Computed values

When Pt2ZrTiS4Se4 in C2/m, monoclinic (on the lattice of Hf2ZrTiS4Se4) is calculated with r²SCAN+D3(BJ), the lowest Γ-point phonon frequency excluding acoustic modes (imaginary reported as negative) is -125.6 cm-1. When TiRhAg2 in I4/mmm is calculated with HSE06, the lowest Γ-point phonon frequency excluding acoustic modes (imaginary reported as negative) is -77.81 cm-1.